First-principles data

At the PW6B95-D3(BJ)//ωB97X-D3(BJ) level, an intermediate of the gas-phase abstraction Ta(CH3)3Cl2 + SiCl3 → Ta(CH3)3Cl + SiCl4 (doublet, with both the old and the new bonds, off the path) (remark: not checked against measurements; strong spin-orbit coupling is left out) shows an enthalpy at 298 K relative to the separated reactants of -26.4 kJ/mol.
At the PW6B95-D3(BJ)//ωB97X-D3(BJ) level, an intermediate complex in the gas-phase oxidative addition reaction of RuCl4 with N2H4 yielding Ru(NH2)2Cl4 (singlet, with both the old and the new bonds) (remark: not checked against measurements; a ground state's spin is unsure; spin-contaminated) shows an enthalpy at 298 K relative to the separated reactants of -112.4 kJ/mol.
According to ωB97M-V//ωB97X-D3(BJ), the RhCl(PF3)2·HN(CH3)2 adduct preceding gas-phase protolysis to Rh(N(CH3)2)(PF3)2 and HCl (singlet) (remark: not checked against measurements) has an enthalpy at 298 K relative to the separated reactants of -167.8 kJ/mol.
According to PBE0-D3(BJ)//ωB97X-D3(BJ), the product complex of the gas-phase abstraction WH2Cp2 + F → WHCp2 + HF (doublet spin state) (remark: not checked against measurements; strong spin-orbit coupling is left out) has an enthalpy at 298 K relative to the separated reactants of -295.2 kJ/mol.